First-principles data

At the DFT (PBEsol) level, Ca/Sn co-substituted GaN in the layered hexagonal phase, kept flat, with cation-site fractions of 12.5% and 12.5%, respectively (fully relaxed Ga36Ca6Sn6N48 supercell, one special quasi-random structure) (remark: not checked against measurements) shows a lattice constant a of 3.448 Å and a lattice constant c of 4.704 Å. At the DFT (r2SCAN) level, a Zn atom (bonded to 4 O at 1.94 to 2.08 Å) in In-Zn-O in the amorphous phase (In:Zn at. ratio 1:5) (pristine structure from quench run 5) (remark: such values missed their lab check; a learned potential made the glass; the sign means little, as η is near 1) shows a quadrupole coupling C_Q of ⁶⁷Zn of 15.6 MHz and a field-gradient asymmetry η of 0.97. At the LAK on r²SCAN geometries level, a Ga atom (bonded to 4 O; to 5 O without the defect; 2.50 Å from the defect) at an O vacancy with one H 2.3 Å away (charge -1; as H on metal; the missing O was bonded to 2 Ga and 1 Zn; the metals nearest to the vacant site are Zn at 1.2 Å, Ga at 1.7 Å, Ga at 2.5 Å, Ga at 3.0 Å and Ga at 3.1 Å) in Ga-Zn-O in the amorphous phase (Ga:Zn at. ratio 2:1) (remark: such values missed their lab check; a learned potential made the glass; metals trap two of the electrons) shows a quadrupole coupling C_Q of ⁷¹Ga of 8.8 MHz. At the DFT (r2SCAN) level, a Zn atom (bonded to 4 O; 3.36 Å from the defect) at an O vacancy (charge +2; the missing O was bonded to 1 In, 1 Ga and 1 Zn; nearest metals Zn at 1.9 Å, In at 2.2 Å, Zn at 2.5 Å, Ga at 3.1 Å and Zn at 3.4 Å) in amorphous InGaZnO4 (cooled at 270 K/ps) (remark: such values missed their lab check; a learned potential made the glass; includes a lasting rearrangement of the glass) shows a quadrupole coupling C_Q of ⁶⁷Zn of 27.8 MHz and a field-gradient asymmetry η of 0.14. According to ωB97M-V/C-PCM//B3LYP-D4, the reaction in which aqueous H2O2 oxidizes the germanium–germanium bond of the Ge(GeH3)(SiH3)(OH)-GeH3 cluster model for SiGe (extra explicit H2O: 3, etchant: 1 mol/L, mechanism: one-step oxidation) (remark: this method missed its lab check; the change with temperature is unreliable; a lower path may exist; ωB97M-V's barriers for Ge and SiGe are far above those from measured etch rates) has a log10 of the Eyring rate per bond in s⁻¹ (80 °C, 1 mol/L of etchant) of -11.3. At the harmonic transition-state theory on RPBE//rev-vdW-DF2 level, the conversion of adsorbed RuCl4 and adsorbed AlH2 into adsorbed AlH2Cl and adsorbed RuCl3 on Al/Ru-terminated RuAl(110) (remark: further bonds break past the saddle) shows a log10 of the forward rate constant in s⁻¹ (200 °C, per site at unit coverages) of 2.2, a log10 of the forward rate constant in s⁻¹ (300 °C, per site at unit coverages) of 4.0, a log10 of the forward rate constant in s⁻¹ (400 °C, per site at unit coverages) of 5.3 and a log10 of the backward rate constant in s⁻¹ (300 °C, per site at unit coverages) of -2.8. According to DFT (PBEsol), the band of the Ge-Si stretch of SiH2 bonded to Cl and Ge (mixed with the motion of the slab's own bonds; one mode per cell) at the reacting site after the step SiH3Cl(g) → SiH2Cl* + H* (at the two atoms of one dimer (bare Si and bare Ge)) on silicon (001) (clean, 2x1 reconstruction) (lateral cell size 2.4 nm²) (remark: the product may have lower forms) has a mean length of the stretching bonds of 2.374 Å. According to DFT (r2SCAN), B bound to the N vacancy in WN in Pm-3m, No. 221 (B–W coordination number 6, E_f(V_N) included, reference states: rhombohedral α-B and elemental N) (remark: not checked against measurements; a site further from the vacancy may bind it more) has a solution energy (without zero-point energy) of 2.82 eV.